Computed values

Formula & Space group & Theory & Result \\
\hline
BaErCuS3 & Cmcm & r2SCAN & crystallographic density D$_x$ 5.65 g/cc; energy relative to competing phases -71 meV/atom \\
SrRhGa$_4$Ge$_2$ (strontium rhodium gallium germanide) & #123 & r2SCAN & crystallographic density D$_x$ 6.61 g/cc; energy relative to competing phases 27 meV/atom; cohesive energy of the solid 3.75 eV per atom; density of states at the Fermi energy 0.23 per eV per atom \\
CaCu$_9$Sn$_4$ intermetallic & #140 & r2SCAN & crystallographic density D$_x$ 7.95 g/cc; energy relative to competing phases 0 meV/atom; cohesive energy of the solid 3.69 eV per atom; density of states at the Fermi energy 0.19 per eV per atom \\
LaPt$_{12}$B$_6$ (lanthanum platinum boride) & #36 & r2SCAN & crystallographic density D$_x$ 15.82 g/cc; energy relative to competing phases 81 meV/atom; cohesive energy of the solid 6.16 eV per atom; density of states at the Fermi energy 0.29 per eV per atom \\
LaIn$_2$ intermetallic & #74 & r2SCAN & crystallographic density D$_x$ 7.17 g/cc; energy relative to competing phases -14 meV/atom; cohesive energy of the solid 3.58 eV per atom; density of states at the Fermi energy 0.43 per eV per atom \\
Rb$_2$MnTe$_2$ (rubidium manganese telluride) & #72 & r2SCAN & crystallographic density D$_x$ 4.00 g/cc; energy relative to competing phases -38 meV/atom; cohesive energy of the solid 2.95 eV per atom \\
Ti3Cu4 & I4/mmm & r2SCAN & crystallographic density D$_x$ 6.89 g/cc; energy relative to competing phases -3 meV/atom; cohesive energy of the solid 4.36 eV per atom; density of states at the Fermi energy 0.35 per eV per atom \\
Rb$_3$As$_2$Cl$_9$ & #62 & r²SCAN+rVV10 & crystallographic density D$_x$ 3.14 g/cc; energy relative to competing phases -31 meV/atom; cohesive energy of the solid 3.01 eV per atom \\
Mg6Cu2In & Immm & r2SCAN & crystallographic density D$_x$ 3.63 g/cc; energy relative to competing phases 22 meV/atom; cohesive energy of the solid 2.36 eV per atom; density of states at the Fermi energy 0.31 per eV per atom \\
Ta$_3$O$_6$N & #8 & r²SCAN+rVV10 & crystallographic density D$_x$ 7.93 g/cc; energy relative to competing phases 34 meV/atom; cohesive energy of the solid 7.52 eV per atom \\
KNa$_3$WO$_5$ (potassium sodium tungsten oxide) & #12 & r2SCAN & crystallographic density D$_x$ 4.22 g/cc; energy relative to competing phases -1 meV/atom; cohesive energy of the solid 4.79 eV per atom \\
WRh$_3$ intermetallic & #194 & r2SCAN & crystallographic density D$_x$ 14.57 g/cc; energy relative to competing phases -46 meV/atom; cohesive energy of the solid 6.34 eV per atom; density of states at the Fermi energy 0.77 per eV per atom \\
Ca3MoO6 & P21/c & r2SCAN & crystallographic density D$_x$ 4.06 g/cc; energy relative to competing phases 8 meV/atom; cohesive energy of the solid 5.83 eV per atom \\
TaCo$_2$B$_2$ (tantalum cobalt boride) & #12 & r2SCAN & crystallographic density D$_x$ 10.97 g/cc; energy relative to competing phases 145 meV/atom; cohesive energy of the solid 6.32 eV per atom; density of states at the Fermi energy 0.40 per eV per atom \\
MgNiGe (magnesium nickel germanide) & #62 & r2SCAN & crystallographic density D$_x$ 5.76 g/cc; energy relative to competing phases -9 meV/atom; cohesive energy of the solid 3.78 eV per atom; density of states at the Fermi energy 0.39 per eV per atom \\
YOsB$_2$ (yttrium osmium boride) & #62 & r2SCAN & crystallographic density D$_x$ 10.03 g/cc; energy relative to competing phases -5 meV/atom; cohesive energy of the solid 6.78 eV per atom; density of states at the Fermi energy 0.36 per eV per atom \\
Zn$_2$Ge$_2$SbP$_3$ & #5 & r²SCAN+rVV10 & crystallographic density D$_x$ 4.72 g/cc; energy relative to competing phases 43 meV/atom; cohesive energy of the solid 3.29 eV per atom \\
Ba$_2$Ga$_3$Ge (barium gallium germanide) & #69 & r2SCAN & crystallographic density D$_x$ 5.44 g/cc; energy relative to competing phases -11 meV/atom; cohesive energy of the solid 3.38 eV per atom; density of states at the Fermi energy 0.33 per eV per atom \\
LaSeS & P21/c & r2SCAN & crystallographic density D$_x$ 5.62 g/cc; energy relative to competing phases -15 meV/atom; cohesive energy of the solid 5.24 eV per atom \\
half-Heusler LiInGe & #216 & r²SCAN+rVV10 & crystallographic density D$_x$ 5.18 g/cc; energy relative to competing phases -70 meV/atom; cohesive energy of the solid 3.09 eV per atom; density of states at the Fermi energy 0.00 per eV per atom \\
VCo$_2$Ni intermetallic & #166 & r2SCAN & crystallographic density D$_x$ 8.69 g/cc; energy relative to competing phases 14 meV/atom; cohesive energy of the solid 4.81 eV per atom; density of states at the Fermi energy 0.61 per eV per atom \\
Lu7Nb8CrC16 & P-1 & PBEsol & crystallographic density D$_x$ 9.64 g/cc; energy relative to competing phases 56 meV/atom; density of states at the Fermi energy 0.24 per eV per atom \\
Y$_3$Hf$_4$N$_8$ (yttrium hafnium nitride) & #12 & r2SCAN & crystallographic density D$_x$ 8.98 g/cc; energy relative to competing phases 149 meV/atom; cohesive energy of the solid 6.89 eV per atom; density of states at the Fermi energy 0.11 per eV per atom \\
CaZn2P2 & P-3m1 & r2SCAN & crystallographic density D$_x$ 4.07 g/cc; energy relative to competing phases -104 meV/atom; cohesive energy of the solid 3.21 eV per atom \\